Calculated properties

formula	case	functional	remark	C_Q(¹⁷O) [MHz]
amorphous InGaZnO4 (cooled at 270 K/ps)	O atom (bonded to 3 Ga at 1.83 to 1.95 Å), defect-free, quenched sample 5	r2SCAN with semicore states	such values missed their lab check; a learned potential made the glass	3.62